Calculated properties

formula  system  method  remark  initial-state contribution to the In 1s binding energy shift from the average over In atoms in the defect-free film [eV]  initial-state In 1s core-level shift (CLS) from the same atom's binding energy in the pristine structure [eV]
amorphous InGaZnO4 of low density (4.75 g/cm³)  In atom (bonded to 5 O; 3.55 Å from the defect) at an O vacancy (charge 0; the missing O was bonded to 2 In, 1 Ga and 1 Zn; nearest metals Zn at 1.8 Å, Ga at 1.9 Å, In at 2.6 Å, In at 2.6 Å and Ga at 3.3 Å)  DFT-r2SCAN  not checked against measurements; a learned potential made the glass; with the core hole its sign may differ  -0.47  -0.02